* RuZr2Ge2 (P4/mbm, no. 127), -1% uniaxial strain along [110]: r²SCAN density of states within about 0.2 eV of the Fermi level 0.301 states/eV per atom, energy relative to the unstrained cell 1.485 meV/atom, uniaxial stress, positive in tension -2.725 GPa
* NaP3O8 (C2/m, no. 12), -1% uniaxial strain along [001]: HSE volume 11.3 Å³/atom